Task: estimate the PBE result for Cs2TlGaF6 (Fm-3m).
Answer: total magnetic moment per atom 0.0 Bohr magnetons per atom

Q: What does r²SCAN give for Ag2MnO2 (R-3m)?
A: The total magnetic moment per atom is 0.0 Bohr magnetons per atom.

Task: estimate the r²SCAN result for Pb7Th3Si6O25 (P3, #143).
Answer: total magnetic moment per atom 0.0 Bohr magnetons per atom

Q: What does PBE give for calcium phosphide (CaP) (P-62m, #189)?
A: The total magnetic moment per atom is 0.0 Bohr magnetons per atom.

Task: estimate the r²SCAN result for Ag4P2O7 (C2, #5).
Answer: total magnetic moment per atom 0.0 Bohr magnetons per atom

Task: estimate the r²SCAN+rVV10 result for AlSCl (Pmn2_1, #31).
Answer: total magnetic moment per atom 0.0 Bohr magnetons per atom

Q: What does r²SCAN+D4 give for HAsOBr2 (P-1, #2)?
A: The total magnetic moment per atom is 0.0 Bohr magnetons per atom.

Task: estimate the r²SCAN+rVV10 result for BaBi2Te4 (I-42d).
Answer: total magnetic moment per atom 0.0 Bohr magnetons per atom

Q: What does r²SCAN give for YFe2B2 (I4/mmm) (remark: the magnetic order is undecided)?
A: The total magnetic moment per atom is 0.6 Bohr magnetons per atom.

Q: What does r²SCAN give for KNiO2 (I-42d)?
A: The total magnetic moment per atom is 0.0 Bohr magnetons per atom.

Q: What does PBE give for thallium fluoride (TlF) (Fm-3m, #225)?
A: The total magnetic moment per atom is 0.0 Bohr magnetons per atom.

Task: estimate the PBE result for potassium rhenium chloride (KReCl6) (P4_2/m, #84).
Answer: total magnetic moment per atom 0.2 Bohr magnetons per atom

Task: estimate the r²SCAN result for Li2HgO2 (Fddd).
Answer: total magnetic moment per atom 0.0 Bohr magnetons per atom

Task: estimate the r²SCAN+rVV10 result for lithium nickel oxide (Li2NiO2) (Immm, #71).
Answer: total magnetic moment per atom 0.0 Bohr magnetons per atom

Q: What does HSE06 give for sodium bismuth tungsten oxide (NaBiW2O8) (P2/c, #13)?
A: The total magnetic moment per atom is 0.0 Bohr magnetons per atom.

Task: estimate the r²SCAN result for SmCoBi (F-43m) (remark: 4f moments left out).
Answer: total magnetic moment per atom 0.0 Bohr magnetons per atom

Q: What does r²SCAN give for rubidium sodium ruthenium oxide (RbNaRu2O6) (R3, #146)?
A: The total magnetic moment per atom is 0.0 Bohr magnetons per atom.

Q: What does r²SCAN give for intermetallic YNi2Ga (P6_3/mmc, #194)?
A: The total magnetic moment per atom is 0.0 Bohr magnetons per atom.

Q: What does r²SCAN+rVV10 give for thallium magnesium oxide (Tl6MgO4) (R3, #146)?
A: The total magnetic moment per atom is 0.0 Bohr magnetons per atom.

Task: estimate the r²SCAN+U result for sodium barium iron oxide (Na2BaFeO5) (P4/nmm, #129).
Answer: total magnetic moment per atom 0.0 Bohr magnetons per atom

Q: What does r²SCAN+rVV10 give for BiTeF (R3m, #160)?
A: The total magnetic moment per atom is 0.0 Bohr magnetons per atom.

Task: estimate the r²SCAN result for Tl4Sb4O13 (F-43m) (remark: the magnetic order is undecided).
Answer: total magnetic moment per atom 0.1 Bohr magnetons per atom

Q: What does r²SCAN give for intermetallic Pd3Bi (I4/mmm, #139)?
A: The total magnetic moment per atom is 0.0 Bohr magnetons per atom.

Task: estimate the r²SCAN+rVV10 result for lithium scandium bromide (LiScBr4) (P2/c, #13).
Answer: total magnetic moment per atom 0.0 Bohr magnetons per atom

Q: What does r²SCAN give for V3O7 (C2) (remark: the magnetic order is undecided)?
A: The total magnetic moment per atom is 0.1 Bohr magnetons per atom.

Task: estimate the r²SCAN result for manganese sulfide (MnS) (P6_3/mmc, #194).
Answer: total magnetic moment per atom 0.0 Bohr magnetons per atom

Q: What does r²SCAN+U give for chromium oxide (CrO3) (Ama2, #40)?
A: The total magnetic moment per atom is 0.0 Bohr magnetons per atom.

Q: What does r²SCAN+U give for Ba3Ni2O4(PO4)2 (C2/m, #12)?
A: The total magnetic moment per atom is 0.0 Bohr magnetons per atom.

Task: estimate the r²SCAN+rVV10 result for potassium nickel sulfide (K2NiS2) (I4/mmm, #139).
Answer: total magnetic moment per atom 0.0 Bohr magnetons per atom

Task: estimate the r²SCAN+U result for MnGaO2(OH)2 (Fdd2, #43).
Answer: total magnetic moment per atom 0.0 Bohr magnetons per atom

Task: estimate the r²SCAN result for calcium nickel arsenide (CaNi2As2) (P4/nmm, #129).
Answer: total magnetic moment per atom 0.0 Bohr magnetons per atom

Q: What does r²SCAN give for silver ruthenium tantalum oxide (Ag2RuTaO6) (R-3, #148)?
A: The total magnetic moment per atom is 0.0 Bohr magnetons per atom.